DFT results

[DD-PBE0 on HSE06 geometries] cubic GaAs, vanadium replacing gallium, charge 0, spin 1, about Td symmetry, nucleus: As with 4 Ga at 2.45 to 2.46 Å, 6.18 Å from the atom with the most spin, mean of 12 alike: eQV_zz/h at the ⁷⁵As nucleus = 1.86 MHz, Voronoi atomic spin population ρ = -0.003 electrons